DFT results

compound; symmetry; case; theory; remark; surface energy per unit area [J/m^2]
LaNi4In6; I-42m, no. 121; (100) face, 10.0 Å slab; hybrid DFT (HSE06); doubtful: it includes the strain energy of another functional's geometry; 1.4
CsRbCd2P2; P-3m1, no. 164; (11-20) face, 6.6 Å slab; r2SCAN+D4+SOC; -; 0.5
Fe5Sn; P-3m1, no. 164; (10-10) face, 3.5 Å slab; DFT (PBEsol); -; 2.5
La2AgSi3; P-6m2, no. 187; (11-20) face, 4.2 Å slab; DFT (LDA); doubtful: it includes the strain energy of another functional's geometry; 1.3
Zr2Ni4ZnAl; P-3m1, no. 164; (10-10) face, 14.1 Å slab; SevenNet-0 (machine-learned potential); -; 2.1
Fe5B2; Cmmm, no. 65; (100) face, 5.8 Å slab; SevenNet-0 (machine-learned potential); -; 2.4
RbBeI3; C2/m, no. 12; (001) face, 18.0 Å slab; DFT (PBEsol); -; 0.0
CrPdAs; Pnma, no. 62; (010) face, 5.7 Å slab; mBEEF; doubtful: it includes the strain energy of another functional's geometry; 1.1
ScTiP; P4/nmm, no. 129; (100) face, 13.0 Å slab; DFT (PBEsol); -; 2.0
KPtF6; R-3m, no. 166; (11-20) face, 11.4 Å slab; SOGGA; doubtful: it includes the strain energy of another functional's geometry; 0.1
Ca2N2S; C2/c, no. 15; (010) face, 5.8 Å slab; PET-MAD-S 1.6 (machine-learned potential); -; 0.8
V5Cr4Zn; P4/mmm, no. 123; (101) face, 8.6 Å slab; r2SCAN+rVV10; -; 3.4